Simulation summary

- orthorhombic HfZrIr (100) surface (Fmmm): r2SCAN surface energy 2.0 J/m²
- monoclinic Ca7AgV8O16 (13-1) surface (C2): r2SCAN surface energy 1.1 J/m²